First-principles data

According to GGA-PBEsol, Ni$_2$Fe$_3$ (P4/mmm) has a density of states within about 0.2 eV of the Fermi level of 0.719 states/eV per atom, a spin polarisation near the Fermi level of -9.43 % and a largest spin moment on one atom of 2.512 μB. In the lab, Fe0.6Ni0.4 (alloy, Fm-3m) shows an ordered moment of 2.44 μB (polycrystal, for Fe, 298 K, disordered, neutron scattering).
At the LDA level, BaMgCu (P4/nmm) (+2% biaxial strain in the (001) plane) shows a density of states within about 0.2 eV of the Fermi level of 0.756 states/eV per atom.
At the v2-sregTM level, CrIr2Te4 (C2/m) shows a density of states within about 0.2 eV of the Fermi level of 0.400 states/eV per atom, a spin polarisation near the Fermi level of 60.43 % and a largest spin moment on one atom of 3.398 μB.
At the GGA-PBEsol level, NbHf$_2$Ge$_2$ (P4/mbm) shows a density of states within about 0.2 eV of the Fermi level of 0.438 states/eV per atom, a shear modulus (Hill average) of 103.8 GPa, a Young's modulus (Hill average) of 256.2 GPa, an elastic constant C11 of 307.5 GPa, an elastic constant C12 of 100.5 GPa and an elastic constant C13 of 99.52 GPa.
At the GGA-PBEsol level, In1 Ni6 Zn1 (#187) (spins ferromagnetic) shows a density of states within about 0.2 eV of the Fermi level of 1.147 states/eV per atom, a spin polarisation near the Fermi level of -52.61 % and a largest spin moment on one atom of 0.301 μB.
At the r²SCAN level, Cu$_3$Zr$_4$ (I4/mmm) shows a density of states within about 0.2 eV of the Fermi level of 0.616 states/eV per atom.
At the GGA-PBEsol level, Pt$_4$Rh$_3$Mo (I4/mmm) shows a density of states within about 0.2 eV of the Fermi level of 1.261 states/eV per atom.
According to r²SCAN, Cu3AsS4 (P-43m) has a density of states within about 0.2 eV of the Fermi level of 0.269 states/eV per atom.